| Formula | Space group | Case | Functional | Remark | Result |
|---|---|---|---|---|---|
| Ba2Cr4As4N | Pmmm | spins alternating (100) planes | GGA-PBEsol | - | density of states within about 0.4 eV of the Fermi level 0.602 states/eV per atom; spin polarisation near the Fermi level 9.33 %; largest spin moment on one atom 2.556 μB; energy relative to the ferromagnetic start -44.27 meV per Cr atom |
| wurtzite magnesium telluride | - | - | PET-MAD-S 1.6+D3(BJ) (machine-learned potential) | - | lowest optical phonon at the zone centre (negative if imaginary) 39.87 cm⁻¹ |
| CH3SiNO | Pnma | - | rVV10 | without LO-TO splitting | top optical phonon 2280 cm⁻¹ |
| Al3NiCu2 | P4mm | - | PET-OMat-S (machine-learned potential) | - | volume 13.0 Å³ per atom |